Computed values

Compound  Case  Method  Remark  Result
bare TiN(100) surface  reaction [C4H9O3P]H* + MoOCl4 → [C4H9O3P]MoOCl3* + HCl at a full inhibitor layer of butylphosphonic acid (bound by BuPO3H2 → PC4H10O3* + ½ H2; 5.6 per nm²), 1.78 nm² cell  r2SCAN+rVV10  not checked against measurements; from a constrained structure, not a true saddle; its electronic state is in doubt  transition-state energy relative to the separated reactants 4.70 eV
amorphous Si$_3$N$_4$, surface groups: 4.3 NH$_2$/nm² + 4.3 NH/nm²  reaction RuO4 → RuO4* (in which the surface's Si-N bond parts) at a full inhibitor layer of butanoic acid (bound by nPrCOOH + NH2* → C4H7O2* + NH3; 4.3 per nm²), 1.16 nm² cell  optB88-vdW//r2SCAN+rVV10  not checked against measurements; from a constrained structure, not a true saddle; its edge-sharing tetrahedra may be unusually reactive; its electronic state is in doubt; one patch of a glass that a learned potential made; the slab has a lower form  transition-state energy relative to the separated reactants 4.63 eV; transition-state energy relative to the adsorbed state 5.28 eV; ΔE$_{TS}$, inhibited minus uninhibited surface, each at its best site 4.44 eV
clean Cu(111)  reaction Ta(NMe2)5 → C10H29N5Ta* + H* (by C-H scission; Ta(NMe2)5 = pentakis(dimethylamido)tantalum) at a full inhibitor layer of acetylacetone (enol) (bound by Hacac → C5H7O2* + ½ H2; 2.7 per nm²), 1.48 nm² cell  rev-vdW-DF2//r2SCAN+rVV10  not checked against measurements; an unconfirmed saddle; the inhibitors move aside, over an unknown barrier  transition-state energy relative to the separated reactants 0.97 eV; transition-state energy relative to the adsorbed state 1.54 eV; ΔE$_{TS}$, inhibited minus uninhibited surface, each at its best site 1.31 eV
amorphous SiO$_2$ surface with an OH density of 4.1 nm⁻²  reaction O-H* + Hf(NMe2)4 → O-Hf(NMe2)3* + HNMe2 (Hf(NMe2)4 = tetrakis(dimethylamido)hafnium) at a full inhibitor layer of butyl(dimethylamino)dimethylsilane (bound by SiMe2(nBu)(NMe2) + H* → SiC6H15* + C2H7N; 2.1 per nm²), less one molecule per cell,, 1.45 nm² cell  ωB97M-V//r2SCAN+rVV10  not checked against measurements; from a constrained structure, not a true saddle; one patch of a glass that a learned potential made; the slab has a lower form  transition-state energy relative to the separated reactants -1.07 eV; transition-state energy relative to the adsorbed state 0.08 eV
amorphous HfO2 with 6.7 OH per nm²  reaction [C4H9S]* + HfCl4 → Cl* + [C4H9S]HfCl3 at a full inhibitor layer of butanethiol (bound by BuSH + OH* → C4H9S* + H2O; 3.3 per nm²), less one molecule per cell,, 1.19 nm² cell  ωB97M-V//r2SCAN+rVV10  not checked against measurements; from a constrained structure, not a true saddle; one patch of a glass that a learned potential made; the constraint may raise the top  transition-state energy relative to the separated reactants -1.18 eV; transition-state energy relative to the adsorbed state 0.61 eV
native cobalt oxide, modelled as wurtzite CoO(0001) with 5.7 bridging OH/nm²  reaction MoCl5 → MoCl4* + Cl* at a full inhibitor layer of acetic acid (bound by AcOH + OH* → C2H3O2* + H2O; 5.7 per nm²), less one molecule per cell,, 1.40 nm² cell  r2SCAN+rVV10  not checked against measurements; from a constrained structure, not a true saddle; its electronic state is in doubt; the top may be a constrained point on the way into the layer  transition-state energy relative to the separated reactants -1.14 eV; ΔE$_{TS}$, inhibited minus uninhibited surface, each at its best site 2.94 eV
clean Mo(110)  reaction MoO2(acac)2 → C10H13MoO6* + H* (by C-H scission; MoO2(acac)2 = bis(acetylacetonato)dioxomolybdenum) at a full inhibitor layer of acetylacetone (enol) (bound by Hacac → C5H7O2* + ½ H2; 3.3 per nm²), less one molecule per cell,, 1.54 nm² cell  rev-vdW-DF2//r2SCAN+rVV10  not checked against measurements; the inhibitors move aside, over an unknown barrier  transition-state energy relative to the separated reactants -1.49 eV; transition-state energy relative to the adsorbed state 0.66 eV; ΔE$_{TS}$, inhibited minus uninhibited surface, each at its best site 4.34 eV; reaction energy with the products still adsorbed, referenced to the separated reactants -2.15 eV
clean W(110)  reaction [C4H10O3P]H* + Hf(NEtMe)4 → [C4H10O3P]Hf(NEtMe)3* + HNEtMe (Hf(NEtMe)4 = tetrakis(ethylmethylamido)hafnium) at a full inhibitor layer of butylphosphonic acid (bound by BuPO3H2 → PC4H10O3* + ½ H2; 5.4 per nm²), less one molecule per cell,, 1.48 nm² cell  r2SCAN+rVV10  not checked against measurements; a higher saddle may lie on the way; an unconfirmed saddle; the reference layer relaxed to a lower form  transition-state energy relative to the separated reactants 0.41 eV; transition-state energy relative to the adsorbed state 1.12 eV
clean Ru(0001)  reaction [C5H14NSi]* + HfCp(OMe)3 → OMe* + [C5H14NSi]Hf(C5H5)(OMe)2* (HfCp(OMe)3 = (cyclopentadienyl)trimethoxohafnium) at a full inhibitor layer of (dimethylamino)trimethylsilane (bound by SiMe3(NMe2) → SiC5H14N* + ½ H2; 1.9 per nm²), 1.57 nm² cell  optB88-vdW//r2SCAN+rVV10  not checked against measurements; an unconfirmed saddle  transition-state energy relative to the separated reactants 1.40 eV; transition-state energy relative to the adsorbed state 2.12 eV
amorphous Ta2O5 with 4.7 OH per nm²  reaction Ru(tmm)(CO)3 → Ru(tmm)(CO)2* + CO (Ru(tmm)(CO)3 = tricarbonyl(trimethylenemethane)ruthenium) at a full inhibitor layer of ethanol (bound by EtOH + OH* → C2H5O* + H2O; 4.7 per nm²), less one molecule per cell,, 1.27 nm² cell  r2SCAN+rVV10  not checked against measurements; a higher saddle may lie on the way; from a constrained structure, not a true saddle; one patch of a glass that a learned potential made; the constraint may raise the top; the slab has a lower form  transition-state energy relative to the separated reactants 2.78 eV; transition-state energy relative to the adsorbed state 3.44 eV; ΔE$_{TS}$, inhibited minus uninhibited surface, each at its best site 2.10 eV
stepped (000$\bar{1}$) surface of 4H-SiC (bilayer step height), all other surface sites capped by H  reaction SiCl4(g) → SiCl3* + Cl* (dissociative adsorption) at two neighbouring atoms of a step's edge (bare Si and bare Si), 2.62 nm² cell  HSE06-D3(BJ)//r2SCAN+rVV10  r2SCAN+rVV10 missed its lab check on barriers; a spin crossing wasn't calculated; a structure isn't fully relaxed; its electronic state is in doubt  transition-state energy relative to the separated reactants -0.14 eV
amorphous WO$_3$ with an OH density of 4.1 nm⁻², as a model of native W oxide  reaction O-[C3H9Si]* + Ru(EtCp)2 → O-Ru(EtCp)* + [C3H9Si]EtCp (Ru(EtCp)2 = bis(ethylcyclopentadienyl)ruthenium) at a full inhibitor layer of (dimethylamino)trimethylsilane (bound by SiMe3(NMe2) + H* → SiC3H9* + C2H7N; 2.7 per nm²), less one molecule per cell,, 1.46 nm² cell  optB88-vdW//r2SCAN+rVV10  not checked against measurements; from a constrained structure, not a true saddle; one patch of a glass that a learned potential made  transition-state energy relative to the separated reactants 4.53 eV; transition-state energy relative to the adsorbed state 5.71 eV
amorphous Si2N2O with 1.7 NH2, 3.4 OH and 3.4 NH per nm²  reaction N-H* + RuO4 → N-RuO3(OH)*, 1.18 nm² cell  optB88-vdW//r2SCAN+rVV10  r2SCAN+rVV10 missed its lab check on barriers; its edge-sharing tetrahedra may be unusually reactive; one patch of a glass that a learned potential made; the slab has a lower form  transition-state energy relative to the separated reactants 0.73 eV
amorphous Al$_2$O$_3$ surface with an OH density of 7.2 nm⁻²  reaction [C2H5O]* + Hf(NMe2)4 → NMe2* + [C2H5O]Hf(NMe2)3 (Hf(NMe2)4 = tetrakis(dimethylamido)hafnium) at a full inhibitor layer of ethanol (bound by EtOH + OH* → C2H5O* + H2O; 5.4 per nm²), 1.11 nm² cell  HSE06-D3(BJ)//r2SCAN+rVV10  not checked against measurements; from a constrained structure, not a true saddle; one patch of a glass that a learned potential made; the products lie above the transition state; the slab has a lower form  transition-state energy relative to the separated reactants 0.37 eV
organosilicate glass (SiCOH) with 25% of its bridges as Si-CH$_2$-Si (Si$_{32}$C$_{16}$O$_{48}$H$_{32}$ model)  reaction Si-C + H2O → Si-OH + H-C of one molecule with one Si-C bond, at one 1.87 Å bond picked for a low product, with the attacked Si bonded to 2 O and 2 C, and the leaving C to 2 H and 2 Si at angles of 107°, 111° and 116° to the bond  r2SCAN on r2SCAN+rVV10 geometries  barely checked against measurements; the glass is a bond-switching model; probably about 0.2 eV too low, to judge by coupled cluster on molecules  TS energy (relative to the isolated molecule and bare glass) 1.88 eV; activation barrier ΔE‡ referenced to the molecule's most stable precursor state at the bond 2.24 eV
(2×1) Si(100) with Cl on every dimer atom, one each  etch step (*Ge)2SiCl2 + Cl(g) → (*Ge)SiCl3 + *Ge• (Cl• breaking the Si-Ge back bond, from the Si side; once the site has reacted with 1 Cl2; Ge in place of two of the site's Si neighbours), 1.18 nm² cell  HSE06-D3(BJ)//r2SCAN+rVV10  this method missed its lab check on barriers; includes the strain of a crowded layer; semilocal DFT tends to lower or remove radicals' barriers; the path was followed in a higher electronic state; the saddle may be that of another motion; without the halogen atom's spin-orbit coupling  transition-state energy relative to the separated reactants -0.22 eV
hydrogenated amorphous silicon carbide (SiC:H) with 42% H (modelled as Si40C44H60)  reaction Si-H + NH3 → Si-NH2 + H2 of one molecule with one Si-H bond, at one 1.49 Å bond picked as typical, with the attacked Si bonded to 2 H and 2 C, and the leaving H to 1 Si  PBE0-D3(BJ) on r2SCAN+rVV10 geometries  barely checked against measurements; the glass is a bond-switching model; probably about 0.2 eV too low, to judge by coupled cluster on molecules  TS energy (relative to the isolated molecule and bare glass) 1.81 eV; activation barrier ΔE‡ referenced to the molecule's most stable precursor state at the bond 1.87 eV
hydroxylated monoclinic ZrO2(-111), with 4.5 bridging OH per nm²  reaction O-[C3H9Si]* + HfCl4 → O-HfCl3* + [C3H9Si]Cl at a full inhibitor layer of (dimethylamino)trimethylsilane (bound by SiMe3(NMe2) + H* → SiC3H9* + C2H7N; 3.0 per nm²), less one molecule per cell,, 1.33 nm² cell  r2SCAN+rVV10  not checked against measurements  transition-state energy relative to the separated reactants -0.94 eV; transition-state energy relative to the adsorbed state 1.33 eV; reaction energy with the products still adsorbed, referenced to the separated reactants -2.44 eV; net reaction energy with reactants and products at infinite separation -1.59 eV
H-free amorphous silicon oxycarbide with 9 at.% C (Si$_{42}$C$_{10}$O$_{64}$ model)  reaction Si-O + H2O → Si-OH + H-O of one molecule with one Si-O bond, at one 1.68 Å bond picked for a low transition state and for a low product, with the attacked Si bonded to 3 O and 1 C, and the leaving O to 2 Si at an angle of 125° to the bond  rev-vdW-DF2 on r2SCAN+rVV10 geometries  barely checked against measurements; the glass is a bond-switching model; probably about 0.2 eV too low, to judge by coupled cluster on molecules  TS energy (relative to the isolated molecule and bare glass) -0.04 eV; activation barrier ΔE‡ referenced to the molecule's most stable precursor state at the bond 0.46 eV
organosilicate glass (SiCOH) with two methyl groups to three Si (modelled as Si27C18O45H54)  reaction Si-CH3 + HBr → Si-Br + CH4 of one molecule with one Si-CH3 bond, at one 1.83 Å bond picked as typical, with the attacked Si bonded to 3 O and 1 C, and the leaving C to 3 H and 1 Si at angles of 109°, 110° and 113° to the bond  PBE0-D3(BJ) on r2SCAN+rVV10 geometries  barely checked against measurements; the glass is a bond-switching model; other bonds change too; probably about 0.2 eV too low, to judge by coupled cluster on molecules  TS energy (relative to the isolated molecule and bare glass) 1.61 eV; activation barrier ΔE‡ referenced to the molecule's most stable precursor state at the bond 2.06 eV
amorphous TiO$_2$ surface with an OH density of 4.1 nm⁻²  reaction [C6H6N]* + Ru(tmm)(CO)3 → [C6H6N]Ru(tmm)(CO)2* + CO (Ru(tmm)(CO)3 = tricarbonyl(trimethylenemethane)ruthenium) at a full inhibitor layer of aniline (bound by aniline + OH* → C6H6N* + H2O; 2.7 per nm²), 1.46 nm² cell  optB88-vdW//r2SCAN+rVV10  not checked against measurements; an unconfirmed saddle; one patch of a glass that a learned potential made  transition-state energy relative to the separated reactants 0.77 eV; transition-state energy relative to the adsorbed state 1.85 eV
amorphous MoO3 with 4.1 OH per nm² (a model of molybdenum's native oxide)  reaction O-H* + Hf(NMe2)4 → O-Hf(NMe2)3* + HNMe2 (Hf(NMe2)4 = tetrakis(dimethylamido)hafnium) at a full inhibitor layer of acetic acid (bound by AcOH + OH* → C2H3O2* + H2O; 4.1 per nm²), less one molecule per cell,, 1.46 nm² cell  optB88-vdW//r2SCAN+rVV10  not checked against measurements; a structure isn't fully relaxed; from a constrained structure, not a true saddle; one patch of a glass that a learned potential made; the reference layer relaxed to a lower form; the true top may be higher  transition-state energy relative to the separated reactants -1.65 eV
organosilicate glass (SiCOH) with CH3/Si = 1 (Si$_{22}$C$_{22}$O$_{33}$H$_{66}$ model)  reaction Si-CH3 + HF → Si-F + CH4 of one molecule with one Si-CH3 bond, at one 1.84 Å bond picked as typical, with the attacked Si bonded to 3 O and 1 C, and the leaving C to 3 H and 1 Si at angles of 110°, 111° and 112° to the bond  PBE0-D3(BJ) on r2SCAN+rVV10 geometries  barely checked against measurements; the glass is a bond-switching model; probably about 0.2 eV too low, to judge by coupled cluster on molecules  TS energy (relative to the isolated molecule and bare glass) 1.59 eV; activation barrier ΔE‡ referenced to the molecule's most stable precursor state at the bond 2.01 eV